- Mn3AlB4 [Pmmm], -2% biaxial strain in the (001) plane: SevenNet-l3i5 (machine-learned potential) (remark: doubtful: it relaxed to a cell whose proportions differ from the given one's by over 8%) strain energy 8.219 meV/atom, ⟨σ_∥⟩ (tension positive) -7.716 GPa
- coesite (SiO2) [C2/c], -1.6% biaxial strain in the (010) plane: Vashishta (force field) strain energy 2.029 meV/atom, ⟨σ_∥⟩ (tension positive) -1.754 GPa
- PbZrO3 [P21/m], +2.4% uniaxial strain along [010], other dimensions held: GGA-PBEsol strain energy 4.063 meV/atom, σ (uniaxial, tension positive) 4.255 GPa
- W2AlC [P63/mmc], [11-20], [0001] shear strain component = +2.25%: MACE-MPA-0 (machine-learned potential) strain energy 2.721 meV/atom, τ 2.908 GPa
- Ni8Zn5HgGe2 [Cmmm], +2.4% (001) biaxial strain: SevenNet-0 (machine-learned potential) strain energy 5.944 meV/atom, ⟨σ_∥⟩ (tension positive) 3.247 GPa
- In3Sb2As [I4/mmm], +1.6% strain applied along the [110] axis: PET-OMat-S (machine-learned potential) strain energy 1.918 meV/atom, σ (uniaxial, tension positive) 1.371 GPa
- Pd3In [Pm-3m], -0.8% strain applied along the [111] axis: SevenNet-l3i5 (machine-learned potential) strain energy 0.535 meV/atom, σ (uniaxial, tension positive) -1.294 GPa
- ullmannite-type IrBiSe, -1.6% strain applied along the [111] axis: SevenNet-l3i5 (machine-learned potential) strain energy 1.734 meV/atom, σ (uniaxial, tension positive) -1.583 GPa
- HRhS2 [Pmn21], +0.8% (010) biaxial strain: rev-vdW-DF2 strain energy 1.065 meV/atom, ⟨σ_∥⟩ (tension positive) 1.345 GPa
- BaCa2Sn [Cmcm], -0.8% (001) biaxial strain: MACE-MPA-0 (machine-learned potential) (remark: doubtful: it relaxed to a cell whose proportions differ from the given one's by over 8%) strain energy 0.741 meV/atom, ⟨σ_∥⟩ (tension positive) -0.374 GPa
- Mg3WN4 [C2/m], -0.5% biaxial strain in the (001) plane: MACE-MPA-0 (machine-learned potential) strain energy 0.234 meV/atom, ⟨σ_∥⟩ (tension positive) -0.587 GPa
- icosahedral boron arsenide (B6As), [0001], [11-20] shear strain component = +2.25%: GGA-PBEsol strain energy 2.538 meV/atom, τ 3.930 GPa
- platinum [R-3m], +1% (0001) biaxial strain: PET-MAD-S 1.6 (machine-learned potential) strain energy 2.312 meV/atom, ⟨σ_∥⟩ (tension positive) 2.270 GPa
- Ti4FeAu3 [P4/mmm], +0.75% (110) biaxial strain: EAM (force field) strain energy 0.552 meV/atom, ⟨σ_∥⟩ (tension positive) 0.618 GPa
- SrGaSiH [P3m1], +1.2% (10-10) biaxial strain: MS2 strain energy 1.669 meV/atom, ⟨σ_∥⟩ (tension positive) 1.329 GPa
- Nb5B6 [Cmmm], -1.6% (100) biaxial strain: PET-OMAD-S (machine-learned potential) strain energy 9.060 meV/atom, ⟨σ_∥⟩ (tension positive) -8.943 GPa
- pyrochlore lanthanum zirconate, -1.2% (111) biaxial strain: r2SCAN+SOC strain energy 4.295 meV/atom, ⟨σ_∥⟩ (tension positive) -4.064 GPa
- chalcopyrite zinc germanium arsenide [I-42d], +2% (100) biaxial strain: SevenNet-0 (machine-learned potential) strain energy 3.189 meV/atom, ⟨σ_∥⟩ (tension positive) 1.099 GPa
- rhombohedral bismuth ferrite, +2% biaxial (11-20) strain at constant perpendicular cell length: SevenNet-l3i5 (machine-learned potential) strain energy 6.386 meV/atom, ⟨σ_∥⟩ (tension positive) 3.763 GPa
- Hf2OCl5 [I4/mmm], +2% biaxial (001) strain at constant perpendicular cell length: PET-OMat-S (machine-learned potential) strain energy 9.422 meV/atom, ⟨σ_∥⟩ (tension positive) 2.541 GPa
- Nb3TaVN5 [Cm], -1% (001) biaxial strain: r²SCAN strain energy 4.921 meV/atom, ⟨σ_∥⟩ (tension positive) -7.360 GPa
- SrSiO3 [Pm-3m], -1% biaxial strain in the (001) plane: rigid-ion Morse (force field) strain energy 1.053 meV/atom, ⟨σ_∥⟩ (tension positive) -1.640 GPa
- inverse spinel magnesium orthotitanate [Imma], +3% biaxial (010) strain at constant perpendicular cell length: MACE-MPA-0 (machine-learned potential) strain energy 21.05 meV/atom, ⟨σ_∥⟩ (tension positive) 9.463 GPa
- tetragonal molybdenum dioxide, -1.5% (110) biaxial strain: PET-OMat-S (machine-learned potential) strain energy 8.971 meV/atom, ⟨σ_∥⟩ (tension positive) -8.170 GPa